DFT results

## gaseous SbMe⁻, doublet, anion of: methylantimony
ωB97X-D3(BJ) results
internuclear separation R(Sb–C): 2.209 Å

## SiCl2N(CH3)2* → SiClN(CH3)2* + Cl* on the Si-terminated tetragonal WSi2(112) surface
harmonic transition-state theory on r²SCAN+rVV10//rev-vdW-DF2 results
remark: the same calculation in rev-vdW-DF2 missed its lab check on barriers
log₁₀ of the forward rate constant kf (s⁻¹) at 200 °C: 10.1
log₁₀ of the forward rate constant kf (s⁻¹) at 300 °C: 10.5
log₁₀ of the forward rate constant kf (s⁻¹) at 400 °C: 10.9
log10 of the reverse rate constant in s⁻¹ at 300 °C, per site at unit coverages: 9.1

## Cu2SrAs2 (space group I4/mmm, tetragonal), r2SCAN lattice parameters and atomic positions
HSE06 + Boltzmann transport with a constant mean free path results
remark: the same calculation in r2SCAN missed its lab check
Hall carrier concentration nH at 295 K (from the magnitude of the mean RH): 1.13 ×10²² cm⁻³
Hall-effect mobility at 295 K per nm of carrier mean free path: 2.31 cm2/V·s

## Mo(110) slab with a p(2×1) array of O adatoms in threefold-coordinated hollows (½ monolayer), C atom (bonded to 2 H, C and Al; C-C 1.53 Å, C-Al 2.03 Å) of intact adsorbed AlEt3, at a coverage of 0.89/nm²
PBEsol ΔSCF on r²SCAN+rVV10 geometries results
remark: not checked against measurements; at best metastable, as a reacted form is lower
core-level C 1s binding-energy shift (relative to C bonded to 2 H, C and Al in gaseous AlEt3, after adding the adsorbate-free surface's work function): -1.18 eV

## hydroxylated monoclinic ZrO2(-111), with 4.5 bridging OH per nm², reaction Mo(PhEt)2 → Mo(PhEt)* + PhEt (Mo(PhEt)2 = bis(ethylbenzene)molybdenum), 1.33 nm² cell, gas at 10 Pa
transition-state theory on HSE06-D3(BJ)//r²SCAN+rVV10 results
remark: r2SCAN+rVV10 missed its lab check on sticking probabilities; a higher saddle may lie on the way; a lower path may exist; an upper limit
Arrhenius activation energy of the reaction from the adsorbed state at 250 °C: 1.64 eV
log10 of the forward rate constant from the adsorbed state (s⁻¹) at 250 °C: -2.2
log10 of the reactive sticking probability at 250 °C: -8.1

## zinc-blende GeSi (space group F-43m, cubic), Pb substitutional on Si (Pb_Si)
r²SCAN with HSE06 band edges results
single stable charge state of the dopant: 0.00 e

## gaseous CoCl(CO)3⁺, quartet, cation of: tricarbonylchlorocobalt
ωB97X-D3(BJ) results
remark: a ground state's spin is unsure
Hirshfeld charge on Co: 0.36 e
Hirshfeld charge on Cl: -0.14 e
Hirshfeld charge per carbonyl ligand: 0.26 e
Hirshfeld spin population on the Co atom: 2.54
Hirshfeld spin population on the Cl atom: 0.29
net spin population on each carbon monoxide ligand by Hirshfeld partitioning: 0.05

## amorphous In-Zn-O with In:Zn = 1:1, O atom (bonded to 3 In and 1 Zn; 3.48 Å from the defect) at interstitial H (charge +1; as a hydroxyl; nearest metals Zn at 2.4 Å, Zn at 2.6 Å, In at 2.6 Å, In at 2.8 Å and In at 3.0 Å)
r2SCAN results
remark: not checked against measurements; a learned potential made the glass; without the cell's charged background, about 0.2 eV higher per unit of positive charge; with the core hole its sign may differ
initial-state O 1s core-level binding energy shift relative to the O average in the defect-free film: 0.20 eV
O 1s binding energy shift without final-state effects, relative to the same atom in the absence of the defect: 0.07 eV

## C (space group Fd-3m, cubic), ordered alloy formed by replacing 1 out of every 16 C atoms with Ga, neutral C15Ga supercell, space group F-43m, (111)[11-2] shear, all other stress components relaxed
r2SCAN results
relative volume change at 1.4% shear strain: 0.0 %
relative volume change at 3.5% shear strain: 0.0 %
relative volume change at 7% shear strain: 0.1 %
relative volume change at 10.5% shear strain: 0.2 %
relative volume change at 14% shear strain: 0.4 %
relative volume change at 17.5% shear strain: 0.6 %

## amorphous In-Ga-Zn oxide (In:Ga:Zn = 4:2:3), O atom (bonded to 1 Ga and 2 Zn; 2.81 Å from the defect) at interstitial H (charge -1; as a hydroxyl; nearest metals In at 2.6 Å, In at 2.7 Å, In at 2.8 Å, In at 2.8 Å and Zn at 3.1 Å)
r2SCAN results
remark: not checked against measurements; a learned potential made the glass; it may ionize in a larger cell; metals trap two of the electrons, and in HSE06 such forms are almost never as stable as charge +1; includes a lasting rearrangement of the glass; without the cell's charged background, about 0.2 eV higher per unit of positive charge; with the core hole its sign may differ
initial-state O 1s core-level binding energy shift relative to the O average in the defect-free film: -0.21 eV
O 1s binding energy shift without final-state effects, relative to the same atom in the absence of the defect: -0.12 eV

## F_O defect in a-In-Zn-O (In/Zn = 2/1), on O site, pre-defect bond distances 1.98 Å to Zn and 2.12/2.12/2.59 Å to In, EC − EF = 0, w.r.t. ½F2 and ½O2
DD-PBE0 results
remark: a learned potential made the glass; not checked against measurements; one site in one model
E_form, charge state +1: -1.31 eV

## RhTi2 (space group I4/mmm, tetragonal), r2SCAN lattice parameters and atomic positions
r²SCAN + spin-orbit coupling results
mean Fermi velocity vF: 4.88 ×10⁵ m/s

## SiGe (F-43m) with Ga on 3.7% of the Si sites (8.7×10²⁰ cm⁻³), ordered alloy, periodic array of neutral dopants, at the undoped r2SCAN lattice, no spin-orbit coupling
TASK on r²SCAN geometries results
remark: the same calculation in HSE06 missed its lab check
optical effective mass of the valence-band holes: 0.302 mₑ
unscreened Drude plasma energy: 1.99 eV

## a-Si3N4 with an areal density of 4.3 per nm² for NH2 and 4.3 per nm² for NH, reaction [CHO2]* + Ru(EtCp)2 → EtCp* + [CHO2]Ru(EtCp) (Ru(EtCp)2 = bis(ethylcyclopentadienyl)ruthenium) at a full inhibitor layer of HCOOH (bound by HCOOH + NH2* → CHO2* + NH3; 4.3 per nm²), cell footprint 1.16 nm², gas pressure set to 10 Pa
transition-state theory on ωB97M-V//r²SCAN+rVV10 results
remark: not checked against measurements; a higher saddle may lie on the way; from a constrained structure, not a true saddle; its edge-sharing tetrahedra may be unusually reactive; one patch of a glass that a learned potential made; the slab has a lower form; with estimated vibrations
log10 of the net turnover frequency in s⁻¹ at 150 °C, neglecting competing reactions: -41.7
log10 of the net turnover frequency in s⁻¹ at 250 °C, neglecting competing reactions: -34.0
log10 of the net turnover frequency in s⁻¹ at 350 °C, neglecting competing reactions: -28.7

## the reaction Sc(Me-amd)2* + H* → Sc(Me-amd)* + HMe-amd* on Al/Sc-terminated Al3Sc(111), HMe-amd: N,N'-dimethylacetamidine, Me-amd: N,N'-dimethylacetamidinate
optB88-vdW//rev-vdW-DF2 results
remark: the same calculation in rev-vdW-DF2 missed its lab check
E_act vs. separately adsorbed reactants: 2.21 eV

## Rh (space group Fm-3m), free-standing 0.98 nm diameter [100] nanowire, 21 atoms per repeat, 300 K, current along the wire
RPBE on rescaled r²SCAN geometries results
remark: not checked against measurements; functionals differ widely on its moments
ballistic conductance Gb: 11.0 G₀
ballistic conductance per unit cross-sectional area: 1.09 ×10¹⁵ S/m²
conductance per unit cross section relative to bulk in the ballistic limit: 0.468
fraction of bulk conductivity at the same constant scattering time: 0.174

## Mn at the Σ7 (321)[-111] symmetric tilt grain boundary in fcc Ir, 1.21 solute atoms per nm²
RPBE results
remark: the same calculation in r2SCAN missed its lab check; the functionals disagree on the sign
impurity segregation energy at its preferred segregation site, relative to its preferred site in bulk iridium (negative if bound): -0.02 eV

## the gas-phase dissociative electron attachment e⁻ + SnCl3(OAc) → SnCl2(OAc)⁻ (rearranged) + Cl
ωB97M-V//ωB97X-D3(BJ) results
remark: not checked against measurements
thermochemical threshold at 0 K: -0.28 eV

## polar orthorhombic (Pca21) Hf0.5Zr0.5O2 with Zn on 3.12% of the cation sites and compensating vacancies on 1.56% of the O sites, stress-free, one quasi-random Zr16Hf15ZnO63 cell
r²SCAN+rVV10 results
remark: not checked against measurements
mean optical dielectric constant: 4.86

## CuBe2 (space group Fd-3m), r2SCAN structure
PBEsol results
ρ₀ × λ, isotropic constant electron mean free path: 13.3 ×10⁻¹⁶ Ω m²

## Si44N62H26 supercell representing amorphous SiN:H with 20 at% H, reaction Si-H + H2 → Si-H + H2 of one molecule with one Si-H bond, single site chosen for low TS energy, bond length: 1.49 Å, attacked Si coordination: 1 H + 3 N, leaving H coordination: 1 Si
rev-vdW-DF2 on r²SCAN+rVV10 geometries results
remark: barely checked against measurements; the glass is a bond-switching model; other bonds change too; probably about 0.2 eV too low, to judge by coupled cluster on molecules
ΔE‡ (relative to the separated gas molecule and glass): 2.11 eV
energy barrier relative to the most stable pre-reaction complex at the bond: 2.12 eV

## W(110) (clean surface), reaction Ru(cymene)(chd) → RuC16H20* + H* + H* (in which further bonds part too; Ru(cymene)(chd) = (1,3-cyclohexadiene)(p-cymene)ruthenium), cell footprint 1.13 nm², gas pressure set to 10 Pa
transition-state theory on r²SCAN+rVV10 results
remark: this method missed its lab check on sticking probabilities; crowded by its periodic images; from a constrained structure, not a true saddle; the adsorbed molecule has a nearly broken bond; with estimated vibrations
Arrhenius activation energy of the reaction from the adsorbed state at 250 °C: 0.87 eV
log10 of the frequency factor for reaction of the adsorbed molecule in s⁻¹ at 250 °C: 13.7
log10 of the forward rate constant from the adsorbed state (s⁻¹) at 250 °C: 5.3

## gas-phase dissociative electron attachment e⁻ + Se(SiMe3) → Se + SiMe3⁻
PBE0-D3(BJ)//ωB97X-D3(BJ) results
remark: not checked against measurements
thermochemical threshold at 0 K: 2.73 eV

## GaN, Mg at an interstitial site (Mg_i), lowest-energy structure on the migration pathway
r2SCAN results
remark: a rival form or path lies close; not checked against measurements
relaxation volume of the defect with charge +2, electron chemical potential at the VBM: 11.5 Å³
V_rel (q = +2, EF = CBM): 23.0 Å³

## gas-phase dissociative electron attachment e⁻ + Ni(dmamp)2 → Ni(dmamp) + dmamp⁻, dmamp: 1-dimethylamino-2-methyl-2-propoxo
ωB97M-V//ωB97X-D3(BJ) results
remark: not checked against measurements
thermochemical threshold at 0 K: 2.61 eV

## rutile SnO2 (space group P42/mnm), Ge on Sn's site, neutral, 1e20 defects/cm³, 300 K, relaxation-time approximation
r²SCAN + T-matrix and Boltzmann transport results
remark: this method missed its lab check
ν at 50% cumulative κL: 2.9 THz
mean free path below which phonons carry 50% of the heat: 82 nm

## cyclo[CCHCHCHCH] adsorbed on Si-terminated C49-TiSi2(021) (axes a < c < b)
rev-vdW-DF2 results
Bader charge on the adsorbate (net): -2.30 e
ΔΦ upon adsorption (1 adsorbate per 1.36 nm²): -0.45 eV
highest unscaled harmonic adsorbate frequency ω_max: 3037 cm^-1

## SiO2 on the {0001} faces of 4H-SiC, Si atom (bonded to 3 O at 1.62 to 1.64 Å and 1 C at 1.87 Å; 3.2 Å from the defect's centre; 1.2 Å into the amorphous SiO2 from the interface at the C face (000-1) of 4H-SiC) at interstitial H (charge 0; spin moment 1 μB; 0.3 Å into the amorphous SiO2 from the interface at the C face (000-1) of 4H-SiC) in a stack
HSE06 ΔSCF results
remark: atoms' shifts narrowly missed their lab check; one small model of the interface; the mean of any spin-split line; the frozen core made Si's shifts 12% too large in test molecules; includes this model's interface dipole
Si 2p binding energy shift with respect to the average in the interior of defect-free 4H-SiC: 1.85 eV

## gas-phase reaction SnH3Et → SnH2 + C2H6
ωB97M(2)//PBE0-D3(BJ) results
remark: not checked against measurements
reaction enthalpy at 298 K: 54.9 kJ mol⁻¹

## amorphous 3:1:1 indium-gallium-zinc oxide, In atom (bonded to 5 O; to 6 O without the defect; 2.52 Å from the defect) at an O vacancy (charge +2; the missing O was bonded to 2 In, 1 Ga and 1 Zn; nearest metals Zn at 2.1 Å, In at 2.5 Å, In at 2.5 Å, Ga at 2.7 Å and In at 3.5 Å)
r2SCAN results
remark: such values missed their lab check, which had only other elements; a learned potential made the glass; includes a lasting rearrangement of the glass
¹¹⁵In NMR quadrupolar coupling parameter C_Q: 118 MHz
quadrupolar asymmetry parameter ηQ: 0.59

## dissociation of adsorbed CO2 into adsorbed CO and O on Ru(10-11)
harmonic transition-state theory on r²SCAN+rVV10//rev-vdW-DF2 results
remark: the same calculation in rev-vdW-DF2 missed its lab check on barriers
log₁₀ of the forward rate constant kf (s⁻¹) at 200 °C: 10.1
log₁₀ of the forward rate constant kf (s⁻¹) at 300 °C: 10.8
log₁₀ of the forward rate constant kf (s⁻¹) at 400 °C: 11.2
log10 of the reverse rate constant in s⁻¹ at 300 °C, per site at unit coverages: -1.0
log10 γ at 300 °C, γ = reaction probability per gas-surface collision: 0.0

## gaseous Ga2(C6H12NO)2(Me)4 in the saturated vapor over solid Ga2(C6H12NO)2(Me)4 (C6H12NO has SMILES CC([O-])=NC(C)(C)C), molecular crystal, space group P-1, hypothetical packing copied from the Al analogue
PBE0-D4//rev-vdW-DF2 results
remark: the same calculation in rev-vdW-DF2 missed its lab check on differences between like compounds; melting and decomposition are ignored; this method overstates metal-organics' vapor pressures, on average over tenfold; a free molecule has an imaginary mode
amount fraction at the temperature at which the equilibrium vapour pressure is 1 Torr: 0.0013